DFT results

With r2SCAN meta-GGA, we obtain for tetragonal Mg2Rh4InGe [P4/mmm] an imaginary part of the interband dielectric function at 0.5 eV of 22, an imaginary part of the interband dielectric function at 0.75 eV of 20, an imaginary part of the interband dielectric function at 1 eV of 24, an imaginary part of the interband dielectric function at 1.25 eV of 26, an imaginary part of the interband dielectric function at 1.5 eV of 23 and an imaginary part of the interband dielectric function at 2 eV of 19.
Calculations on rhombohedral CsK2PuI6 [R3] with r2SCAN+rVV10 yield a minimum plutonium–iodine bond distance d_min of 3.11 Å, a minimum potassium–iodine bond distance d_min of 3.41 Å and a minimum cesium–iodine bond distance d_min of 3.70 Å.
With r2SCAN meta-GGA, we obtain for monoclinic Eu2YbTaO6 [C2/m] an atomic volume of 13.8 Å^3/atom.
Calculations on Rb5ErMo4O16 [P2/c] with r2SCAN meta-GGA yield a n(Rb 4p) per atom summed over filled states of 6.0, an occupied Rb 4p band center relative to the valence band maximum of -8.19 eV, a n(Er 5d) per atom summed over filled states of 1.1, an occupied Er 5d band center relative to the valence band maximum of -2.60 eV, a n(Mo 4d) per atom summed over filled states of 3.4 and an occupied Mo 4d band center relative to the valence band maximum of -3.25 eV.
Calculations on orthorhombic SrZnGa2Si [Imm2] with r2SCAN meta-GGA yield a mean imaginary part of the interband dielectric function from 800 to 2500 nm of 18.
With r2SCAN meta-GGA, we obtain for monoclinic Sc3Fe2Si4 [C2/m] a mean Bader charge on scandium atoms of 1.55 e, a mean Bader charge on iron atoms of -0.56 e and a mean Bader charge on silicon atoms of -0.88 e.
Calculations on Cs2RbFe(CN)6 [P21/c] with r2SCAN meta-GGA yield an average atomic basin volume of cesium from Bader analysis of 40.2 Å^3, an average atomic basin volume of rubidium from Bader analysis of 28.0 Å^3, an average atomic basin volume of iron from Bader analysis of 7.8 Å^3, an average atomic basin volume of carbon from Bader analysis of 11.2 Å^3 and an average atomic basin volume of nitrogen from Bader analysis of 24.5 Å^3.
With r2SCAN meta-GGA, we obtain for tetragonal Sr2Pd4AlSn3 [P-4m2] a mean Bader charge on strontium atoms of 1.42 e, a mean Bader charge on palladium atoms of -1.12 e, a mean Bader charge on aluminum atoms of 1.21 e and a mean Bader charge on tin atoms of 0.15 e.
Calculations on monoclinic perovskite bismuth manganese trioxide [C2/c] with r2SCAN+U yield a n(Bi 6s) per atom summed over filled states of 1.8, an occupied Bi 6s band center relative to the valence band maximum of -9.45 eV, a n(Bi 6p) per atom summed over filled states of 1.3, an occupied Bi 6p band center relative to the valence band maximum of -4.67 eV, a n(Mn 3d) per atom summed over filled states of 4.9 and an occupied Mn 3d band center relative to the valence band maximum of -4.22 eV.
With r2SCAN meta-GGA, we obtain for orthorhombic SrIrCuAl5 [Imm2] a mean Bader charge on strontium atoms of 1.36 e, a mean Bader charge on iridium atoms of -4.62 e, a mean Bader charge on copper atoms of -2.89 e and a mean Bader charge on aluminum atoms of 1.23 e.
Calculations on trigonal SrMnF6 [P-31c] with r2SCAN+U yield a crystallographic density D_x of 3.68 g/cm3. Experimentally, SrMnF6 (BaGeF6 type, R-3m) has a density of 4.43 g/cm³ (powder, X-ray density).
Calculations on tetragonal Li2CdZrF8 [I-4] with r2SCAN meta-GGA yield a hole effective mass in the ab plane of 25 m₀ and a hole effective mass along c of 11 m₀.
With r2SCAN shifted to the HSE06 gap, we obtain for trigonal KTl3(SeO3)2 [P-3m1] a static refractive index n(0) of 1.98, a high-frequency relative permittivity of 3.92, a n at 589 nm of 2.04, an optical birefringence (λ → ∞) of 0.012, a birefringence value (Δn) at λ = 589 nm of 0.002 and an Abbe number of 22.
With r2SCAN meta-GGA, we obtain for rhombohedral Li3SrOsN3 [R-3] a maximum local spin magnetic moment μ_spin within a sphere of 0.37 μ_B.
Calculations on hexagonal TiNi7 [P-6m2] with r2SCAN meta-GGA yield an imaginary part of the interband dielectric function at 3 eV of 20 and an imaginary part of the interband dielectric function at 5 eV of 8.9.
With r2SCAN meta-GGA, we obtain for orthorhombic ordered Hf1.5Zr0.5Co [Pmc21] a mean imaginary part of the interband dielectric function from 800 to 2500 nm of 29.